Computed values

Crystal & Space group & Case & Theory & Remark & Computed band gap [eV] \\
\hline
AgPt₃Si₆ & R-3m, rhombohedral & - & hybrid DFT (HSE06) & - & 0.00 \\
Ba3HfMn2O9 & P3m1 & - & SCAN0 & - & 3.87 \\
LaOSe & Cmce, orthorhombic & on the lattice of LaSO & AM05 & - & 0.57 \\
C₃₂H₃₄N₂O₂S₂ & P-1, triclinic & at 3 GPa & HSE06+D3(BJ) & doubtful: the cell isn't fully relaxed & 1.33 \\